With RPBE on r2SCAN geometries, we obtain for substitutional magnesium on an titanium site in a-Ti35Al15N50 (averaged over sites) (remark: not checked against measurements; a learned potential made the glass; some hops end in hardly any well; sites were chosen for an easy hop of the host's atom) an energy barrier for hopping into an adjacent Ti vacancy of 0.30 eV.